LaRuRhSiP (space group C2, no. 5) was studied in RPA@r²SCAN, where its mixing energy relative to LaRu2SiP and LaRh2SiP in the I4mm structure equals -8.372 meV atom⁻¹.